DFT results

Formula & Space group & Case & Method & Remark & Result \\
\hline
TaB$_2$ & P6/mmm, No. 191 & vacancy-assisted K migration, on the Ta sublattice, in a pair with one Ta vacancy & r2SCAN & not checked against measurements; the ideal crystal is unstable in this method; activation energies built on it missed their lab check & migration energy in the (001) plane 6.43 eV; upper-bound activation energy for migration in three dimensions 9.07 eV; peak energy of the highest impurity–vacancy exchange step, measured from the most strongly bound impurity–vacancy pair 3.65 eV \\
pseudomorphic Si0.5Ge0.5 on Si(001) & - & Si atom (bonded to 1 H at 1.57 Å, 2 Si at 2.33 Å and 1 Ge at 2.37 Å; bonded to the added H; 7.5 Å into the Si0.5Ge0.5 from the interface) at interstitial H (charge +1; 8.3 Å into the Si0.5Ge0.5 from the interface) in a stack & HSE06 ΔSCF & atoms' shifts narrowly missed their lab check; one small model of the interface; the frozen core made Si's shifts 12% too large in test molecules & Si 2p BE shift vs. the same atom without the defect 0.85 eV \\
heavily Si-doped GaAlAs$_2$ (P-4m2) with 6.25% substitution on the Al sublattice (6.8×10²⁰ cm⁻³) & - & long-range-ordered alloy, regularly spaced neutral dopants, constrained to the pristine r2SCAN cell, no SO coupling & r2SCAN & not checked against measurements & computed forbidden energy gap of the dopant-free host 1.448 eV \\
Ga-Zn-O in the amorphous phase (Ga:Zn at. ratio 1:1) & - & O atom (bonded to 1 Ga and 3 Zn; to 1 Ga and 2 Zn without the defect; 2.70 Å from the defect) at interstitial H (charge -1; as H on metal; nearest metals Zn at 1.6 Å, Zn at 1.8 Å, Ga at 2.9 Å, Zn at 3.2 Å and Zn at 3.3 Å) & HSE06 on r²SCAN geometries & such values missed their lab check; a learned potential made the glass; usually not the lowest form at this charge & oxygen-17 quadrupolar coupling C_Q 2.95 MHz \\
Sn atom dissolved interstitially in amorphous WN & - & initial guess: largest voids, structure relaxed, mean across sites & RPBE on r²SCAN geometries & the same calculation in r2SCAN missed its lab check; a learned potential made the glass; other atoms move most in some hops; an estimate, as the glass settled further at some sites; the glass settled further at some sites; single hops understate the barrier to diffusion & solution energy at the transition state of the lowest-barrier hop (bulk Sn reference) 3.70 eV \\
bare cubic TaN(100), distorted & - & C atom (bonded to 2 F and C, and to Ta of the surface; C-F 1.38 to 1.42 Å, C-C 1.53 Å, C-surface Ta 2.27 Å) of intact adsorbed hexafluorobutadiene, coverage 0.65 per nm² & PBEsol ΔSCF on r²SCAN+rVV10 geometries & not checked against measurements; the thin slab distorts; the surface is metastable, as it has a lower form; the slab is probably too thin, so it may be 0.4 eV off; at best metastable, as a reacted form is lower & vacuum-referenced C 1s binding-energy shift (work function of the adsorbate-free surface added) vs. gas-phase C$_4$F$_6$ (C bonded to 2 F and C) -4.32 eV \\
H$_3$PO$_4$ attack on a Cd(OH)(H$_2$O)$_2$-TeH cluster representing CdTe with Cd–Te bond rupture in aqueous medium & - & 3 added explicit waters, c(etchant) = 1 mol/L, direct no-adduct path instead of the lowest path located & r²SCAN-D4/SMD//B3LYP-D4 & this method missed its lab check; the metal has fewer neighbors than in many solids, so may react far more easily than its film; the metal may hold too few waters; ωB97M-V's barriers on metals are below measured ones & Gibbs free energy barrier at 25 °C (largest rise from the reactants or any preceding minimum) 62.8 kJ mol⁻¹ \\
[Ga(C$_6$H$_{12}$NO$_4$)(H$_2$O)$_2$]2+ cation in aqueous media & - & octahedral, singlet, ligand bound by 2 alcohol OH, 1 amine N and 1 carboxyl O, protonated at coordinated alcohol O ×2; ligand, in any protonation state: bicinate & ωB97M-V/SMD//B3LYP-D4 with no outer waters & - & Wiberg bond order of the Ga–O(carboxyl) bond 0.49; bond order (Wiberg) between Ga and the ligand alcohol OH 0.36; Wiberg bond order of the Ga–N(amine) bond 0.39; lowest Ga–OH2 Wiberg bond index 0.38; WBI_max(Ga–OH₂) 0.43 \\